Simulation summary

Task: estimate the Tersoff (force field) result for GeSi₂ (I4̄m2) (+1% [001] uniaxial strain) (remark: without LO-TO splitting).
Answer: top zone-centre optical mode 511 1/cm

Q: What does MACE-MPA-0 (machine-learned potential) give for Mn₂Ni₄ZnGe (C2/m)?
A: The bulk modulus K is 162 GPa.